First-principles data

ωB97X-D3(BJ) run on gaseous AlH(PH3), name: hydrido(phosphine)aluminium finished: E_ZPE = 0.853 eV, maximum harmonic vibrational wavenumber = 2508 cm⁻¹
ωB97X-D3(BJ) run on gaseous WMe4, name: tetramethyltungsten finished: E_ZPE = 3.799 eV
ωB97X-D3(BJ) run on gaseous Rh(CO)2(NO), name: dicarbonyl(nitrosyl)rhodium finished: E_ZPE = 0.621 eV, maximum harmonic vibrational wavenumber = 2197 cm⁻¹
ωB97X-D3(BJ) run on gaseous SnCl4(NHMe2)⁻, doublet, anion of: tetrachloro(dimethylamine)tin finished: E_ZPE = 2.701 eV
ωB97X-D3(BJ) run on gaseous Zr(OMe)3(SMe)⁻, doublet, anion of: (methanethiolato)trimethoxozirconium (remark: the ion is at best metastable) finished: E_ZPE = 4.403 eV
ωB97X-D3(BJ) run on gaseous P(SiH3)3, name: tris(silyl)phosphine finished: E_ZPE = 2.151 eV
ωB97X-D3(BJ) run on gaseous Zr(CH2SiMe3)Cl3, name: trichloro(trimethylsilylmethyl)zirconium finished: E_ZPE = 3.844 eV
ωB97X-D3(BJ) run on gaseous Cu(PMe3), name: (trimethylphosphine)copper finished: E_ZPE = 3.124 eV
ωB97X-D3(BJ) run on gaseous SnMe(OH)2⁻, singlet, anion of: dihydroxo(methyl)tin finished: E_ZPE = 1.641 eV
ωB97X-D3(BJ) run on gaseous V(SH)3, name: tris(sulfanyl)vanadium finished: E_ZPE = 0.739 eV, lowest harmonic wavenumber ν̃_min = 79 cm⁻¹, maximum harmonic vibrational wavenumber = 2738 cm⁻¹
ωB97X-D3(BJ) run on gaseous TiF3Cl⁻, doublet, anion of: chlorotrifluorotitanium finished: E_ZPE = 0.180 eV, lowest harmonic wavenumber ν̃_min = 94 cm⁻¹, maximum harmonic vibrational wavenumber = 639 cm⁻¹
ωB97X-D3(BJ) run on gaseous HfF4(NCMe)⁻, doublet, anion of: (acetonitrile)tetrafluorohafnium finished: E_ZPE = 1.435 eV
ωB97X-D3(BJ) run on gaseous Zn(NHMe)2⁺, doublet, cation of: bis(methylamido)zinc finished: E_ZPE = 2.901 eV
ωB97X-D3(BJ) run on gaseous ZrCp(OH)3⁻, doublet, anion of: (cyclopentadienyl)trihydroxozirconium (remark: the ion is at best metastable) finished: E_ZPE = 3.325 eV
ωB97X-D3(BJ) run on gaseous AlMe2(NH2)⁺, doublet, cation of: amidodimethylaluminium finished: E_ZPE = 2.597 eV
ωB97X-D3(BJ) run on gaseous HfCl2Br2, name: dibromodichlorohafnium finished: E_ZPE = 0.111 eV, lowest harmonic wavenumber ν̃_min = 67 cm⁻¹, maximum harmonic vibrational wavenumber = 404 cm⁻¹
ωB97X-D3(BJ) run on gaseous MoCp2(OMe)2, name: bis(cyclopentadienyl)dimethoxomolybdenum finished: E_ZPE = 6.989 eV
ωB97X-D3(BJ) run on gaseous TaH2F3⁻, doublet, anion of: trifluorodihydridotantalum finished: E_ZPE = 0.485 eV, lowest harmonic wavenumber ν̃_min = 80 cm⁻¹, maximum harmonic vibrational wavenumber = 1766 cm⁻¹
ωB97X-D3(BJ) run on gaseous PdO2⁺, doublet, cation of: palladium dioxide finished: E_ZPE = 0.074 eV
ωB97X-D3(BJ) run on gaseous Mn(CO)4⁻, triplet, anion of: tetracarbonylmanganese finished: E_ZPE = 0.890 eV
ωB97X-D3(BJ) run on gaseous SnH2(NH2)2, name: diamidodihydridotin finished: E_ZPE = 1.756 eV
ωB97X-D3(BJ) run on gaseous SbH2I⁻, doublet, anion of: dihydridoiodoantimony finished: E_ZPE = 0.337 eV
ωB97X-D3(BJ) run on gaseous V(NEtMe)2, name: bis(ethylmethylamido)vanadium finished: E_ZPE = 5.968 eV
ωB97X-D3(BJ) run on gaseous W(CO)2(PH3)⁻, doublet, anion of: dicarbonyl(phosphine)tungsten finished: E_ZPE = 1.211 eV
ωB97X-D3(BJ) run on gaseous Mg(O2CH)2⁻, doublet, anion of: bis(formato)magnesium (remark: the ion is at best metastable) finished: E_ZPE = 1.272 eV
ωB97X-D3(BJ) run on gaseous Ni(EtCp)H, name: (ethylcyclopentadienyl)hydridonickel finished: E_ZPE = 4.002 eV
ωB97X-D3(BJ) run on gaseous AlBr3(C2H4)⁺, doublet, cation of: tribromo(ethylene)aluminium finished: E_ZPE = 1.563 eV
ωB97X-D3(BJ) run on gaseous AlF2I⁺, doublet, cation of: difluoroiodoaluminium finished: E_ZPE = 0.162 eV
ωB97X-D3(BJ) run on gaseous IrF(CO)2⁺, doublet, cation of: dicarbonylfluoroiridium finished: E_ZPE = 0.524 eV, lowest harmonic wavenumber ν̃_min = 71 cm⁻¹, maximum harmonic vibrational wavenumber = 2311 cm⁻¹
ωB97X-D3(BJ) run on gaseous NbCl5(PH3)⁺, doublet, in loosely held pieces, cation of: pentachloro(phosphine)niobium (remark: DFT may falsely share the charge between the ion's pieces) finished: E_ZPE = 0.927 eV
ωB97X-D3(BJ) run on gaseous Ge(vinyl)4, name: tetravinylgermane finished: E_ZPE = 4.653 eV
ωB97X-D3(BJ) run on gaseous GeMe2Cl2⁺, doublet, cation of: dichlorodimethylgermane finished: E_ZPE = 2.026 eV